tetragonal BaSrCa2As2O (I4mm)
functional: DFT-PBEsol
shear modulus (Hill average): 35.88 GPa
Young's modulus (Hill average): 87.72 GPa
elastic constant C11: 112.7 GPa
elastic constant C12: 31.46 GPa
elastic constant C13: 25.37 GPa

trigonal Cd3Hg3S2Te4 (P3m1)
functional: PET-OMat-S (machine-learned potential)
shear modulus (Hill average): 13.04 GPa
Young's modulus (Hill average): 35.06 GPa
elastic constant C11: 54.90 GPa
elastic constant C12: 31.07 GPa
elastic constant C13: 25.25 GPa
elastic constant C33: 65.83 GPa

tetragonal Sc2RuRhCo4C2 (I4/mmm)
functional: PET-OMat-S (machine-learned potential)
shear modulus (Hill average): 98.16 GPa
Young's modulus (Hill average): 253.9 GPa
elastic constant C11: 328.2 GPa
elastic constant C12: 148.2 GPa
elastic constant C13: 120.9 GPa
elastic constant C33: 411.0 GPa

wurtzite SiC
functional: DFT-PBEsol
shear modulus (Hill average): 182.8 GPa
Young's modulus (Hill average): 430.6 GPa
elastic constant C11: 501.0 GPa
elastic constant C12: 111.8 GPa
elastic constant C13: 58.97 GPa
expt.: SiC (α, P63mc): shear modulus 177 GPa (ceramic, sintered), Young's modulus 450 GPa (pressureless-sintered dense commercial ceramic)

Ti6Al2O (Fm-3m)
functional: DFT-r2SCAN
shear modulus (Hill average): 64.72 GPa
Young's modulus (Hill average): 168.6 GPa
elastic constant C11: 181.4 GPa
elastic constant C12: 122.8 GPa
elastic constant C44: 109.2 GPa
Poisson's ratio (Hill average): 0.303

tetragonal NdSb2O4Cl (P4/mmm)
functional: MACE-MPA-0 (machine-learned potential)
shear modulus (Hill average): 20.13 GPa
Young's modulus (Hill average): 55.55 GPa
elastic constant C11: 165.3 GPa
elastic constant C12: 90.02 GPa
elastic constant C13: 35.88 GPa
elastic constant C33: 92.59 GPa

tetragonal Ag2Cu5 (I4/mmm), initially I4/mmm
functional: SevenNet-l3i5 (machine-learned potential)
shear modulus (Hill average): 24.77 GPa
Young's modulus (Hill average): 69.39 GPa
elastic constant C11: 133.8 GPa
elastic constant C12: 101.7 GPa
elastic constant C13: 114.5 GPa
elastic constant C33: 121.0 GPa

monoclinic AgSeO3 (P21/m), cell parameters taken from AgTeO3
functional: SevenNet-0 (machine-learned potential)
shear modulus (Hill average): 16.08 GPa
Young's modulus (Hill average): 41.40 GPa
Poisson's ratio (Hill average): 0.288
longitudinal speed of sound in a polycrystal: 3.154 km/s
transverse speed of sound in a polycrystal: 1.722 km/s
elastic Debye temperature: 235.1 K

orthorhombic Sc4CSeS2 (Imma), Imma-type order, 62% pairs of dissimilar atoms
functional: PET-OMAD-S (machine-learned potential)
shear modulus (Hill average): 69.99 GPa
Young's modulus (Hill average): 173.3 GPa
highest zone-centre vibration of the computed cell: 469.7 cm⁻¹
energy relative to the Cmmm order: 68.42 meV/atom
Poisson's ratio (Hill average): 0.238
longitudinal speed of sound in a polycrystal: 6.984 km/s

rhombohedral TiV2C2 (R-3m)
functional: PET-OMAD-S (machine-learned potential)
shear modulus (Hill average): 112.9 GPa
Young's modulus (Hill average): 289.1 GPa
elastic constant C11: 420.8 GPa
elastic constant C12: 103.0 GPa
elastic constant C13: 128.4 GPa
elastic constant C33: 407.9 GPa

CoRh3Bi4S4 (R3)
functional: PET-OMat-S (machine-learned potential)
shear modulus (Hill average): 56.19 GPa
Young's modulus (Hill average): 143.6 GPa
elastic constant C11: 180.3 GPa
elastic constant C12: 69.90 GPa
elastic constant C13: 73.63 GPa
elastic constant C33: 173.8 GPa

cubic CaTiIrAl (F-43m)
functional: DFT-PBEsol
shear modulus (Hill average): 51.23 GPa
Young's modulus (Hill average): 136.0 GPa
elastic constant C11: 195.4 GPa
elastic constant C12: 99.75 GPa
elastic constant C44: 53.64 GPa

Sr2Fe2BiSbN (Cm)
functional: PET-OMat-S (machine-learned potential)
shear modulus (Hill average): 21.90 GPa
Young's modulus (Hill average): 57.72 GPa
Poisson's ratio (Hill average): 0.318
longitudinal speed of sound in a polycrystal: 3.509 km/s
transverse speed of sound in a polycrystal: 1.813 km/s
elastic Debye temperature: 214.1 K

rhombohedral Sc8ZrN6 (R-3)
functional: MACE-MPA-0 (machine-learned potential)
shear modulus (Hill average): 75.17 GPa
Young's modulus (Hill average): 187.5 GPa
elastic constant C11: 279.7 GPa
elastic constant C12: 74.11 GPa
elastic constant C13: 45.55 GPa
elastic constant C33: 230.9 GPa

monoclinic Pt2NiAgCu8 (P2/m)
functional: MACE-MPA-0 (machine-learned potential)
shear modulus (Hill average): 48.97 GPa
Young's modulus (Hill average): 132.2 GPa
Poisson's ratio (Hill average): 0.350
longitudinal speed of sound in a polycrystal: 4.343 km/s
transverse speed of sound in a polycrystal: 2.087 km/s
elastic Debye temperature: 296.2 K

orthorhombic WCoNi6 (Fmmm)
functional: EAM (force field)
shear modulus (Hill average): 63.04 GPa
Young's modulus (Hill average): 170.4 GPa
Poisson's ratio (Hill average): 0.352
longitudinal speed of sound in a polycrystal: 5.048 km/s
transverse speed of sound in a polycrystal: 2.415 km/s
elastic Debye temperature: 359.0 K

orthorhombic LaAu (Pnma)
functional: PET-OMat-S (machine-learned potential)
shear modulus (Hill average): 17.79 GPa
Young's modulus (Hill average): 48.79 GPa
Poisson's ratio (Hill average): 0.371
longitudinal speed of sound in a polycrystal: 2.947 km/s
transverse speed of sound in a polycrystal: 1.333 km/s
elastic Debye temperature: 147.6 K

monoclinic Pb3Sn2MgS6 (C2/m)
functional: PET-OMAD-S (machine-learned potential)
shear modulus (Hill average): 25.15 GPa
Young's modulus (Hill average): 65.37 GPa
Poisson's ratio (Hill average): 0.300
longitudinal speed of sound in a polycrystal: 3.740 km/s
transverse speed of sound in a polycrystal: 2.000 km/s
elastic Debye temperature: 231.6 K

hexagonal CeCo2Al3 (P6/mmm)
functional: SevenNet-0 (machine-learned potential)
shear modulus (Hill average): 44.80 GPa
Young's modulus (Hill average): 119.2 GPa
elastic constant C11: 160.9 GPa
elastic constant C12: 88.40 GPa
elastic constant C13: 92.87 GPa
elastic constant C33: 190.6 GPa

Ba2BiBr (R-3m), on the lattice of Ba2BiI
functional: PET-OMAD-S (machine-learned potential)
shear modulus (Hill average): 8.66 GPa
Young's modulus (Hill average): 21.24 GPa
elastic constant C11: 30.75 GPa
elastic constant C12: 10.93 GPa
elastic constant C13: 6.48 GPa
elastic constant C33: 15.57 GPa

monoclinic MnBr2 (C2/m)
functional: rVV10
shear modulus (Hill average): 11.18 GPa
Young's modulus (Hill average): 29.04 GPa
largest spin moment on one atom: 4.486 μB
Poisson's ratio (Hill average): 0.299
expt.: MnBr2 (CdI2 type, P-3m1): ordered moment 5 μB (for Mn)

TaGe2 (Pnma), on the lattice of MoGe2
functional: MACE-MPA-0 (machine-learned potential)
shear modulus (Hill average): 102.4 GPa
Young's modulus (Hill average): 264.4 GPa
Poisson's ratio (Hill average): 0.291
longitudinal speed of sound in a polycrystal: 5.574 km/s
transverse speed of sound in a polycrystal: 3.027 km/s
elastic Debye temperature: 397.8 K

Pt4AgZn3 (I4/mmm)
functional: SevenNet-l3i5 (machine-learned potential)
shear modulus (Hill average): 42.19 GPa
Young's modulus (Hill average): 117.5 GPa
elastic constant C11: 224.3 GPa
elastic constant C12: 177.1 GPa
elastic constant C13: 156.4 GPa
elastic constant C33: 209.7 GPa

tetragonal RbK2P (P4/mmm), P4/mmm-type order, 67% pairs of dissimilar atoms
functional: SevenNet-l3i5 (machine-learned potential)
shear modulus (Hill average): 6.58 GPa
Young's modulus (Hill average): 16.86 GPa
highest zone-centre vibration of the computed cell: 162.1 cm⁻¹
energy relative to the Fm-3m order: 163.7 meV/atom
Poisson's ratio (Hill average): 0.281
longitudinal speed of sound in a polycrystal: 3.152 km/s

W4Al3 (I4/mmm)
functional: PET-OMAD-S (machine-learned potential)
shear modulus (Hill average): 78.05 GPa
Young's modulus (Hill average): 207.2 GPa
elastic constant C11: 257.4 GPa
elastic constant C12: 193.1 GPa
elastic constant C13: 156.4 GPa
elastic constant C33: 272.5 GPa

hexagonal Sc6RuSe2 (P-62m)
functional: MACE-MPA-0 (machine-learned potential)
shear modulus (Hill average): 30.55 GPa
Young's modulus (Hill average): 80.91 GPa
elastic constant C11: 105.9 GPa
elastic constant C12: 69.97 GPa
elastic constant C13: 57.92 GPa
elastic constant C33: 108.1 GPa

hexagonal CaCu2Al (P63/mmc)
functional: PET-OMAD-S (machine-learned potential)
shear modulus (Hill average): 30.37 GPa
Young's modulus (Hill average): 76.50 GPa
elastic constant C11: 148.6 GPa
elastic constant C12: 49.56 GPa
elastic constant C13: 18.90 GPa
elastic constant C33: 61.51 GPa

orthorhombic SnGeSeTe (Pmmm)
functional: DFT-PBEsol
shear modulus (Hill average): 37.00 GPa
Young's modulus (Hill average): 90.64 GPa
Poisson's ratio (Hill average): 0.225
longitudinal speed of sound in a polycrystal: 4.073 km/s
transverse speed of sound in a polycrystal: 2.426 km/s
elastic Debye temperature: 268.9 K

orthorhombic Ca3LuNP2 (Immm)
functional: DFT-PBEsol
shear modulus (Hill average): 53.18 GPa
Young's modulus (Hill average): 128.9 GPa
Poisson's ratio (Hill average): 0.212
longitudinal speed of sound in a polycrystal: 5.906 km/s
transverse speed of sound in a polycrystal: 3.570 km/s

hexagonal RuSn8 (P-62m)
functional: PET-OMat-S (machine-learned potential)
shear modulus (Hill average): 6.94 GPa
Young's modulus (Hill average): 19.83 GPa
elastic constant C11: 48.91 GPa
elastic constant C12: 44.22 GPa
elastic constant C13: 41.75 GPa
elastic constant C33: 65.43 GPa

trigonal Na2SnF6 (P-31m)
functional: DFT-PBEsol
shear modulus (Hill average): 22.84 GPa
Young's modulus (Hill average): 58.41 GPa
elastic constant C11: 66.50 GPa
elastic constant C12: 26.33 GPa
elastic constant C13: 35.80 GPa

trigonal In2Al4As5Bi (P3m1)
functional: DFT-PBEsol
shear modulus (Hill average): 28.98 GPa
Young's modulus (Hill average): 74.86 GPa
elastic constant C11: 101.0 GPa
elastic constant C12: 44.38 GPa
elastic constant C13: 31.82 GPa
elastic constant C33: 121.1 GPa